Co₂OS in No. 115, spins alternating (110) planes
functional: DFT (PBE)
V/N: 12.1 Å³/atom

V₂WMoS₈ in No. 187, +1.5% biaxial strain in the (0001) plane, other dimensions held
functional: rev-vdW-DF2
magnetic moment per atom: 0.12 μ_B/atom